Simulation summary

Calculations on a neutral vacant hafnium site (site 4 of 4) in NbHf4CN4 in R3m (30-atom cell) with DFT-r2SCAN yield a mean outward shift of the defect site's first shell of neighbours of 0.080 Å and a largest shift of a host atom of 0.091 Å. Calculations on Ga2InP3 in C2 with MACE-MPA-0 (machine-learned potential) yield a formation energy of -0.3 eV per atom.